Computed values

We ran PBEsol with a finer k-mesh on r2SCAN+rVV10 geometries on a shorted capacitor of wurtzite Al0.67Sc0.33N (0001) between Ru(0001) electrodes (8 cation planes thick, ordered alloy with zigzag chains of the rarer cation, hcp Ru strained to fit the film, abrupt single-domain model, with 1/3 N removed for each outermost cation at its top interface, polarized toward the top interface) (remark: the same calculation in HSE06 missed its lab check) and found that its electron barrier (interface that the polarization points away from) is 1.09 eV, its electron barrier (interface that the polarization points toward) is 0.61 eV, its hole barrier (interface that the polarization points away from) is 1.62 eV and its hole barrier (interface that the polarization points toward) is 2.11 eV.

When a shorted capacitor of tetragonal (P4mm) PbZr0.5Ti0.5O3 (001) between Ru(0001) electrodes (11 cation planes thick, ending in PbO, ordered alloy, hcp Ru strained to fit the film, single domain) is calculated with PBEsol on r2SCAN+rVV10 geometries (remark: the same calculation in HSE06 missed its lab check; an interface reacted), the electron barrier (interface that the polarization points away from) is 0.65 eV, the electron barrier (interface that the polarization points toward) is 1.22 eV, the hole barrier (interface that the polarization points away from) is 1.74 eV and the hole barrier (interface that the polarization points toward) is 1.16 eV.

We ran PBEsol on r2SCAN+rVV10 geometries on the short-circuited Ir/o-Hf0.5Zr0.5O2/Ir heterostructure (polar Pca2_1 phase, all layers (111)-oriented) (6 cation planes thick, ordered alloy, fcc Ir strained to fit the film, abrupt single-domain model, polarization counted from cubic fluorite, with 1/2 F added for each outermost cation at its top interface, polarized toward the top interface) (remark: the same calculation in HSE06 missed its lab check) and found that its electron barrier (interface that the polarization points away from) is 1.90 eV, its electron barrier (interface that the polarization points toward) is 2.14 eV, its hole barrier (interface that the polarization points away from) is 2.18 eV and its hole barrier (interface that the polarization points toward) is 1.93 eV.

We ran PBEsol with a finer k-mesh on r2SCAN+rVV10 geometries on a shorted capacitor of polar (Pca21) HfO2 (001) between Ti-ended TiN(111) electrodes (8 cation planes thick, rock-salt TiN strained to fit the film, abrupt single-domain model, polarization counted from cubic fluorite, with 1/2 O removed and 1/2 F added for each outermost cation at its top interface, polarized away from the top interface) (remark: the same calculation in HSE06 missed its lab check) and found that its electron barrier (interface that the polarization points away from) is 1.12 eV, its electron barrier (interface that the polarization points toward) is 1.10 eV, its hole barrier (interface that the polarization points away from) is 3.27 eV and its hole barrier (interface that the polarization points toward) is 3.29 eV.

We ran PBEsol on r2SCAN+rVV10 geometries on a shorted metal-ferroelectric-metal structure of Pca2_1 HfO2(111) with Ru(0001) as top and bottom electrodes (6 cation planes thick, hcp Ru strained to fit the film, abrupt single-domain model, polarization counted from cubic fluorite, with 1 O removed for each outermost cation at its top interface, polarized away from the top interface) (remark: the same calculation in HSE06 missed its lab check) and found that its electron barrier (interface that the polarization points away from) is 1.62 eV, its electron barrier (interface that the polarization points toward) is 2.00 eV, its hole barrier (interface that the polarization points away from) is 2.76 eV and its hole barrier (interface that the polarization points toward) is 2.37 eV.

We ran PBEsol on r2SCAN+rVV10 geometries on a shorted metal-ferroelectric-metal structure of Pca2_1 HfO2(001) with W(110) as top and bottom electrodes (8 cation planes thick, bcc W strained to fit the film, abrupt single-domain model, polarization counted from cubic fluorite, with 1/2 H added for each outermost cation at its top interface, polarized toward the top interface) (remark: the same calculation in HSE06 missed its lab check) and found that its electron barrier (interface that the polarization points away from) is 1.59 eV, its electron barrier (interface that the polarization points toward) is 1.91 eV, its hole barrier (interface that the polarization points away from) is 2.80 eV and its hole barrier (interface that the polarization points toward) is 2.49 eV.

We ran r2SCAN+rVV10 on a wurtzite-type Al0.67Sc0.33N(0001) capacitor with Ti-terminated TiN(111) electrodes at zero bias (8 cation planes, ordered zigzag-chain alloy, strained rock-salt TiN (film lattice), abrupt monodomain, Nb replacing the metal of the top electrode's first plane, P away from the top interface) (remark: the same calculation in HSE06 missed its lab check; the electrode is strained by up to 5.6%) and found that its electron barrier (interface that the polarization points away from) is 0.74 eV, its electron barrier (interface that the polarization points toward) is 1.76 eV, its hole barrier (interface that the polarization points away from) is 2.66 eV and its hole barrier (interface that the polarization points toward) is 1.63 eV.

We ran r2SCAN+rVV10 on the Pt(111)/w-Al0.86B0.14N(0001)/Pt(111) capacitor in short circuit (tFE = 8 cation layers, ordered alloy (minority-cation zigzag chains), Pt (fcc) strained to the FE, abrupt interfaces, single domain) (remark: the same calculation in HSE06 missed its lab check; an electrode reconstructed) and found that its electron barrier (interface that the polarization points away from) is 3.84 eV, its electron barrier (interface that the polarization points toward) is 3.79 eV, its hole barrier (interface that the polarization points away from) is 1.30 eV and its hole barrier (interface that the polarization points toward) is 1.35 eV.

When a shorted metal-ferroelectric-metal structure of Pca2_1 Hf0.5Zr0.5O2(111) with Ru(0001) as top and bottom electrodes (6 cation planes thick, ordered alloy, hcp Ru strained to fit the film, abrupt single-domain model, polarization counted from cubic fluorite, with Mo in place of all the outermost cations and 1 O added for each outermost cation at its top interface, polarized away from the top interface) is calculated with r2SCAN+rVV10 (remark: the same calculation in HSE06 missed its lab check), the electron barrier (interface that the polarization points away from) is 2.50 eV, the electron barrier (interface that the polarization points toward) is 2.11 eV, the hole barrier (interface that the polarization points away from) is 2.10 eV and the hole barrier (interface that the polarization points toward) is 2.49 eV.

We ran RPBE on r2SCAN+rVV10 geometries on a ferroelectric Pca2_1 ZrO2(001) film sandwiched between Mo-terminated MoN(0001) electrodes under short-circuit conditions (8 cation layers, mismatch taken up by straining the NiAs-type MoN, abrupt interfaces, no domain walls, P = 0 taken at cubic fluorite) (remark: the same calculation in HSE06 missed its lab check; the electrode is strained by up to 7.6%) and found that its electron barrier (interface that the polarization points away from) is 0.94 eV, its electron barrier (interface that the polarization points toward) is 1.84 eV, its hole barrier (interface that the polarization points away from) is 3.00 eV and its hole barrier (interface that the polarization points toward) is 2.11 eV.

When the short-circuited Pt/PbTiO3/Pt heterostructure (tetragonal P4mm film, all layers (001)-oriented) (17 cation planes thick, ending in TiO2, fcc Pt strained to fit the film, abrupt single-domain model, with Al in place of all the outermost cations at its top interface, polarized toward the top interface, reached by spontaneous reversal from the opposite polarity) is calculated with HSE06 band edges on the r2SCAN+rVV10 line-up (remark: this method missed its lab check; carriers spilled into the film in r2SCAN+rVV10, so barriers and fields reflect a pinned band edge, not the interface), the electron barrier (interface that the polarization points away from) is 1.16 eV, the electron barrier (interface that the polarization points toward) is 0.38 eV, the hole barrier (interface that the polarization points away from) is 1.73 eV and the hole barrier (interface that the polarization points toward) is 2.51 eV.

When a shorted metal-ferroelectric-metal structure of Pca2_1 Hf0.5Zr0.5O2(001) with Mo(110) as top and bottom electrodes (8-cation-plane ordered-alloy film, bcc Mo electrodes strained to the film's in-plane lattice, abrupt monodomain model, P referenced to cubic fluorite, top electrode's interfacial plane replaced by Ta, polarization directed away from the top interface) is calculated with PBEsol with a finer k-mesh on r2SCAN+rVV10 geometries (remark: the same calculation in HSE06 missed its lab check), the electron barrier (interface that the polarization points away from) is 1.10 eV, the electron barrier (interface that the polarization points toward) is 1.29 eV, the hole barrier (interface that the polarization points away from) is 2.95 eV and the hole barrier (interface that the polarization points toward) is 2.75 eV.

When the Cu(111)/w-Ga0.67Sc0.33N(0001)/Cu(111) capacitor in short circuit (tFE = 8 cation layers, ordered alloy (minority-cation zigzag chains), Cu (fcc) strained to the FE, abrupt interfaces, single domain) is calculated with r2SCAN+rVV10 (remark: the same calculation in HSE06 missed its lab check), the electron barrier (interface that the polarization points away from) is 1.83 eV, the electron barrier (interface that the polarization points toward) is 1.86 eV, the hole barrier (interface that the polarization points away from) is 1.65 eV and the hole barrier (interface that the polarization points toward) is 1.62 eV.

We ran r2SCAN+rVV10 on a shorted capacitor of wurtzite Al0.67Sc0.33N (0001) between W(110) electrodes (8 cation planes thick, ordered alloy with zigzag chains of the rarer cation, bcc W strained to fit the film, abrupt single-domain model, with 1 N added for each outermost cation at its top interface, polarized toward the top interface) (remark: the same calculation in HSE06 missed its lab check) and found that its electron barrier (interface that the polarization points away from) is 1.02 eV, its electron barrier (interface that the polarization points toward) is 1.93 eV, its hole barrier (interface that the polarization points away from) is 2.37 eV and its hole barrier (interface that the polarization points toward) is 1.46 eV.

When a ferroelectric Pca2_1 HfO2(001) film sandwiched between N-terminated HfN(111) electrodes under short-circuit conditions (d = 8 cation planes, B1-phase HfN strained to be commensurate with the film, one domain, abrupt junctions, P referred to the cubic fluorite parent phase) is calculated with r2SCAN+rVV10 (remark: the same calculation in HSE06 missed its lab check; the electrode is strained by up to 5.8%; an electrode reconstructed), the electron barrier (interface that the polarization points away from) is 2.31 eV, the electron barrier (interface that the polarization points toward) is 2.60 eV, the hole barrier (interface that the polarization points away from) is 2.72 eV and the hole barrier (interface that the polarization points toward) is 2.44 eV.

We ran r2SCAN+rVV10 on a shorted capacitor of tetragonal (P4mm) PbZr0.5Ti0.5O3 (001) between V(001) electrodes (17 cation planes thick, ending in (Zr,Ti)O2, ordered alloy, bcc V strained to fit the film, abrupt single-domain model) (remark: the same calculation in HSE06 missed its lab check; the electrode is strained by up to 5.3%; carriers spilled into the film in r2SCAN+rVV10, so barriers and fields reflect a pinned band edge, not the interface; electrons in the film probably pin an interface's barrier) and found that its electron barrier (interface that the polarization points away from) is 0.08 eV, its electron barrier (interface that the polarization points toward) is -0.16 eV, its hole barrier (interface that the polarization points away from) is 2.72 eV and its hole barrier (interface that the polarization points toward) is 2.96 eV.

When the Mo(110)/w-Al0.67Sc0.33N(0001)/Mo(110) capacitor in short circuit (8 cation planes thick, ordered alloy with zigzag chains of the rarer cation, bcc Mo strained to fit the film, single domain, with Ti in place of the metal of the electrode's first plane at its top interface, polarized away from the top interface) is calculated with r2SCAN+rVV10 (remark: the same calculation in HSE06 missed its lab check), the electron barrier (interface that the polarization points away from) is 0.49 eV, the electron barrier (interface that the polarization points toward) is 1.48 eV, the hole barrier (interface that the polarization points away from) is 2.88 eV and the hole barrier (interface that the polarization points toward) is 1.90 eV.

When a shorted capacitor of polar (Pca21) Hf0.5Zr0.5O2 (001) on Ti-ended TiN(111) and under Pd(111) (8 cation planes thick, ordered alloy, rock-salt TiN and fcc Pd strained to fit the film, abrupt single-domain model, polarization counted from cubic fluorite, polarized away from the top interface) is calculated with TASK on r2SCAN+rVV10 geometries (remark: the same calculation in HSE06 missed its lab check; the top electrode is strained by up to 5.4%; the film became distorted at an interface), the electron barrier (interface that the polarization points away from) is 2.49 eV, the electron barrier (interface that the polarization points toward) is 0.60 eV, the hole barrier (interface that the polarization points away from) is 2.78 eV and the hole barrier (interface that the polarization points toward) is 4.68 eV.

We ran PBEsol on r2SCAN+rVV10 geometries on a shorted ferroelectric capacitor of (001)-oriented ZrO2 (space group Pca2_1) with VO2-terminated SrVO3(001) electrodes (8 metal-cation planes, cubic perovskite SrVO3 coherently strained to the film, abrupt and single-domain, polarization relative to the cubic fluorite phase) (remark: the same calculation in HSE06 missed its lab check; the electrode is strained by up to 6.3%; an electrode reconstructed; sensitive to spin) and found that its electron barrier (interface that the polarization points away from) is 0.94 eV and its hole barrier (interface that the polarization points toward) is 1.56 eV.

We ran RPBE on r2SCAN+rVV10 geometries on a shorted capacitor of polar (Pca21) ZrO2 (001) between W(110) electrodes (8 cation planes thick, bcc W strained to fit the film, abrupt single-domain model, polarization counted from cubic fluorite, with 1/2 O removed and 1/2 F added for each outermost cation at its top interface, polarized away from the top interface) (remark: the same calculation in HSE06 missed its lab check) and found that its electron barrier (interface that the polarization points away from) is 1.20 eV, its electron barrier (interface that the polarization points toward) is 1.70 eV, its hole barrier (interface that the polarization points away from) is 2.75 eV and its hole barrier (interface that the polarization points toward) is 2.25 eV.

We ran PBEsol with a finer k-mesh on r2SCAN+rVV10 geometries on a shorted capacitor of tetragonal (P42/nmc) Hf0.5Zr0.5O2 (100) between O-ended RuO2(100) electrodes (8 cation planes thick, ordered alloy, clamped to the polar phase's lattice, pseudocubic indices, fourfold axis in the plane along the polar phase's long axis, rutile RuO2 strained to fit the film, abrupt single-domain model) (remark: the same calculation in HSE06 missed its lab check; an electrode reconstructed) and found that its electron barrier (mean of both interfaces) is 2.46 eV and its hole barrier (mean of both interfaces) is 1.75 eV.

When a shorted metal-ferroelectric-metal structure of Pca2_1 ZrO2(001) with Mo(110) as top and bottom electrodes (8 cation planes thick, bcc Mo strained to fit the film, abrupt single-domain model, polarization counted from cubic fluorite, with 1/2 O added for each outermost cation at its top interface, polarized toward the top interface) is calculated with PBEsol on r2SCAN+rVV10 geometries (remark: the same calculation in HSE06 missed its lab check), the electron barrier (interface that the polarization points away from) is 1.18 eV, the electron barrier (interface that the polarization points toward) is 1.16 eV, the hole barrier (interface that the polarization points away from) is 2.67 eV and the hole barrier (interface that the polarization points toward) is 2.69 eV.

When wurtzite ZnO(0001) sandwiched between short-circuited N-terminated WN(0001) electrodes (tFE = 8 cation layers, WN (NiAs type) strained to match the FE, single domain, abrupt metal/FE interfaces) is calculated with PBEsol with a finer k-mesh on r2SCAN+rVV10 geometries (remark: the same calculation in HSE06 missed its lab check; an electrode reconstructed; a band edge is near the Fermi level in r2SCAN+rVV10, so carriers may spill into the film), the electron barrier (interface that the polarization points away from) is -0.22 eV, the electron barrier (interface that the polarization points toward) is 0.06 eV, the hole barrier (interface that the polarization points away from) is 0.92 eV and the hole barrier (interface that the polarization points toward) is 0.65 eV.

We ran r2SCAN+rVV10 on a shorted capacitor of polar (Pca21) Hf0.5Zr0.5O2 (001) between V(111) electrodes (8 cation planes thick, ordered alloy, bcc V strained to fit the film, abrupt single-domain model, polarization counted from cubic fluorite) (remark: the same calculation in HSE06 missed its lab check; an electrode reconstructed) and found that its electron barrier (interface that the polarization points away from) is 1.05 eV, its electron barrier (interface that the polarization points toward) is 1.26 eV, its hole barrier (interface that the polarization points away from) is 3.55 eV and its hole barrier (interface that the polarization points toward) is 3.34 eV.

We ran HSE06 band edges on the r2SCAN+rVV10 line-up on a ferroelectric Pca2_1 Hf0.5Zr0.5O2(001) film sandwiched between Ti-terminated TiN(111) electrodes under short-circuit conditions (film 8 cation planes thick, ordered alloy, rock-salt TiN strained in-plane to the film, abrupt one-domain model, polarization measured against cubic fluorite, O depleted by 1/2 per outermost cation at the top interface, polarization toward the top interface) (remark: this method missed its lab check; the film became distorted at an interface) and found that its electron barrier (interface that the polarization points away from) is 1.41 eV and its electron barrier (interface that the polarization points toward) is 0.88 eV.

When wurtzite Ga0.67Sc0.33N(0001) sandwiched between short-circuited B-terminated TiB2(0001) electrodes (8-cation-plane film, minority cations ordered in zigzag chains, AlB2-prototype TiB2 strained to the film's in-plane lattice, single domain) is calculated with PBEsol on r2SCAN+rVV10 geometries (remark: the same calculation in HSE06 missed its lab check; the electrode is strained by up to 5.3%; an electrode reconstructed; an interface reacted), the electron barrier (interface that the polarization points away from) is 1.42 eV, the electron barrier (interface that the polarization points toward) is 2.28 eV, the hole barrier (interface that the polarization points away from) is 1.61 eV and the hole barrier (interface that the polarization points toward) is 0.74 eV.

When a shorted metal-ferroelectric-metal structure of Pca2_1 Hf0.5Zr0.5O2(001) with W(110) as top and bottom electrodes (8 cation planes thick, ordered alloy, bcc W strained to fit the film, abrupt single-domain model, polarization counted from cubic fluorite, with Mo in place of all the outermost cations and 1 O added for each outermost cation at its top interface, polarized toward the top interface) is calculated with RPBE on r2SCAN+rVV10 geometries (remark: the same calculation in HSE06 missed its lab check), the electron barrier (interface that the polarization points away from) is 1.39 eV, the electron barrier (interface that the polarization points toward) is 1.99 eV, the hole barrier (interface that the polarization points away from) is 2.79 eV and the hole barrier (interface that the polarization points toward) is 2.18 eV.

When a shorted capacitor of polar (Pca21) ZrO2 (111) between Ru(0001) electrodes (6 cation planes thick, hcp Ru strained to fit the film, abrupt single-domain model, polarization counted from cubic fluorite, with 1/2 N added for each outermost cation at its top interface, polarized toward the top interface) is calculated with LDA on r2SCAN+rVV10 geometries (remark: the same calculation in HSE06 missed its lab check), the electron barrier (interface that the polarization points away from) is 1.39 eV, the electron barrier (interface that the polarization points toward) is 1.71 eV, the hole barrier (interface that the polarization points away from) is 2.40 eV and the hole barrier (interface that the polarization points toward) is 2.08 eV.

We ran PBEsol on r2SCAN+rVV10 geometries on the short-circuited Ni/o-HfO2/Ni heterostructure (polar Pca2_1 phase, all layers (111)-oriented) (6 cation layers thick, fcc Ni strained to match the film, abrupt interfaces, single domain, polarization referenced to cubic fluorite) (remark: the same calculation in HSE06 missed its lab check) and found that its electron barrier (interface that the polarization points away from) is 1.77 eV, its electron barrier (interface that the polarization points toward) is 1.80 eV, its hole barrier (interface that the polarization points away from) is 2.58 eV and its hole barrier (interface that the polarization points toward) is 2.56 eV.

When the short-circuited Rh/KNbO3/Rh heterostructure (tetragonal P4mm film, all layers (001)-oriented) (16-cation-layer film, bottom/top termination NbO2/KO, fcc-Rh strained to the film lattice, abrupt monodomain model, upward polarization obtained by spontaneous switching of the downward state) is calculated with HSE06 band edges on the r2SCAN+rVV10 line-up (remark: this method missed its lab check; a band edge is near the Fermi level in r2SCAN+rVV10, so carriers may spill into the film), the electron barrier (interface that the polarization points away from) is 0.43 eV, the electron barrier (interface that the polarization points toward) is 0.34 eV, the hole barrier (interface that the polarization points away from) is 2.48 eV and the hole barrier (interface that the polarization points toward) is 2.57 eV.

When the Pt(111)/w-Al0.67Sc0.33N(0001)/Pt(111) capacitor in short circuit (8 cation planes thick, ordered alloy with zigzag chains of the rarer cation, fcc Pt strained to fit the film, abrupt single-domain model, with 1 N removed and 1 O added for each outermost cation at its top interface, polarized toward the top interface) is calculated with RPBE on r2SCAN+rVV10 geometries (remark: the same calculation in HSE06 missed its lab check; a band edge is near the Fermi level in r2SCAN+rVV10, so carriers may spill into the film), the electron barrier (interface that the polarization points away from) is 1.37 eV, the electron barrier (interface that the polarization points toward) is -0.14 eV, the hole barrier (interface that the polarization points away from) is 1.12 eV and the hole barrier (interface that the polarization points toward) is 2.62 eV.

When a ferroelectric Pca2_1 Hf0.5Zr0.5O2(001) film sandwiched between Ta-terminated TaN(111) electrodes under short-circuit conditions (film 8 cation planes thick, ordered alloy, rock-salt TaN strained in-plane to the film, abrupt one-domain model, polarization measured against cubic fluorite, O depleted by 1/2 per outermost cation at the top interface, polarization toward the top interface) is calculated with TASK on r2SCAN+rVV10 geometries (remark: the same calculation in HSE06 missed its lab check; an electrode reconstructed), the electron barrier (interface that the polarization points away from) is 1.23 eV, the electron barrier (interface that the polarization points toward) is 0.71 eV, the hole barrier (interface that the polarization points away from) is 4.10 eV and the hole barrier (interface that the polarization points toward) is 4.62 eV.